Q: What does r2SCAN+rVV10 with HSE06 band edges give for rhombohedral Ge4As2Te7(0001) deposited on rhombohedral Bi2Te2Se(0001), fit 2?
A: The valence-band edge of Ge4As2Te7 above that of Bi2Te2Se is 0.712 eV.

Q: What does r2SCAN+rVV10 with HSE06 band edges give for β-BaO2H2(10-1) deposited on hexagonal PbI2(0001) [4H polytype]?
A: The valence-band edge of BaO2H2 above that of PbI2 is -1.33 eV and the conduction-band edge of BaO2H2 above that of PbI2 is 2.95 eV.

Q: What does r2SCAN+rVV10 with HSE06 band edges give for hexagonal WSe2(0001) deposited on cubic MgAl2O4(111)?
A: The valence-band edge of WSe2 above that of MgAl2O4 is 0.497 eV and the conduction-band edge of WSe2 above that of MgAl2O4 is -5.36 eV.

Q: What does r2SCAN+rVV10 with HSE06 band edges give for cubic CaO(100) deposited on tetragonal La2O2Te(101)?
A: The valence-band edge of CaO above that of La2O2Te is -2.01 eV and the conduction-band edge of CaO above that of La2O2Te is 0.687 eV.

Task: estimate the r2SCAN+rVV10 with HSE06 band edges result for rhombohedral RhF3(01-12) deposited on hexagonal ZnO(10-10).
Answer: valence-band edge of RhF3 above that of ZnO -0.413 eV and conduction-band edge of RhF3 above that of ZnO 0.268 eV

Task: estimate the r2SCAN+rVV10 with HSE06 band edges result for cubic PbS(100) deposited on tetragonal MgF2(100).
Answer: valence-band edge of PbS above that of MgF2 6.92 eV and conduction-band edge of PbS above that of MgF2 -2.27 eV

Task: estimate the r2SCAN+rVV10 with HSE06 band edges result for orthorhombic SrCO3(101) deposited on monoclinic BiVO4(010).
Answer: valence-band edge of SrCO3 above that of BiVO4 0.131 eV and conduction-band edge of SrCO3 above that of BiVO4 3.39 eV

Q: What does r2SCAN+rVV10 with HSE06 band edges give for post-perovskite CaPtO3(010) deposited on hexagonal MoTe2(0001)?
A: The valence-band edge of CaPtO3 above that of MoTe2 is -0.220 eV and the conduction-band edge of CaPtO3 above that of MoTe2 is 1.68 eV.

Task: estimate the r2SCAN+rVV10 with HSE06 band edges result for hexagonal YCuO2(11-22) deposited on orthorhombic Rh2S3(100).
Answer: valence-band edge of YCuO2 above that of Rh2S3 -0.728 eV and conduction-band edge of YCuO2 above that of Rh2S3 2.06 eV

Task: estimate the r2SCAN+rVV10 with HSE06 band edges result for hexagonal MoSe2(0001) deposited on orthorhombic InS(010).
Answer: valence-band edge of MoSe2 above that of InS 1.21 eV and conduction-band edge of MoSe2 above that of InS 0.723 eV

Q: What does r2SCAN+rVV10 with HSE06 band edges give for cubic NaBr(100) deposited on cubic SnF3(100)?
A: The valence-band edge of NaBr above that of SnF3 is 0.937 eV and the conduction-band edge of NaBr above that of SnF3 is 2.30 eV.

Task: estimate the r2SCAN+rVV10 with HSE06 band edges result for cubic GaAs(111)A deposited on rhombohedral RbSmO2(10-14), fit 2 (remark: 4f levels left out).
Answer: valence-band edge of GaAs above that of RbSmO2 2.87 eV and conduction-band edge of GaAs above that of RbSmO2 -0.705 eV

Q: What does r2SCAN+rVV10 with HSE06 band edges give for InSe(0001) (P63/mmc) deposited on rhombohedral CrGeTe3(0001)?
A: The valence-band edge of InSe above that of CrGeTe3 is -0.454 eV.

Q: What does r2SCAN+rVV10 with HSE06 band edges give for P21/c La2SiO5(10-1) on P2/c MgWO4(110)?
A: The valence-band edge of La2SiO5 above that of MgWO4 is 1.03 eV and the conduction-band edge of La2SiO5 above that of MgWO4 is 2.46 eV.

Task: estimate the r2SCAN+rVV10 with HSE06 band edges result for Fm-3m Rb2Te(111) on P4/mbm KAlF4(001).
Answer: valence-band edge of Rb2Te above that of KAlF4 6.27 eV and conduction-band edge of Rb2Te above that of KAlF4 -0.909 eV

Q: What does r2SCAN+rVV10 with HSE06 band edges give for ReO3-type ScF3(110) deposited on orthorhombic LaInO3(100)?
A: The valence-band edge of ScF3 above that of LaInO3 is -3.35 eV and the conduction-band edge of ScF3 above that of LaInO3 is 1.10 eV.